First-principles data

Within DD-r2SCANH with spin-orbit coupling, LaMgGaTe₄ in Pnma is found to have a DD-r²SCANH Eg(min. direct) − Eg(fundamental) of 0.05 eV.